First-principles data

Crystal; Space group; Functional; Result
orthorhombic CsAu2As; Cmcm; r²SCAN+rVV10; "a-axis electron effective mass 0.084 m0; effective electron mass in the c direction 0.53 m0; me*[010] 1.4 m0"
C10H16Br2N2O2S; P-1; r²SCAN+rVV10; "electron effective mass along a direction 15° from [111] 15 m0; electron effective mass along a direction 23° from [1−1−1] 32 m0"